formula, symmetry, case, functional, result
ordered Sn1.5Ge1.5Cl8, P1, -, DFT (r2SCAN), directionally averaged hole effective mass (harmonic mean) 1.317 m0
tantalum cobalt nickel silicide (TaCoNiSi3), R3m, "(11-20) surface plane, 3.9 Å film", DFT (r2SCAN), mean nearest-neighbour distance 2.257 Å; film thickness (nucleus to nucleus) 2.042 Å; shortest interatomic distance 2.225 Å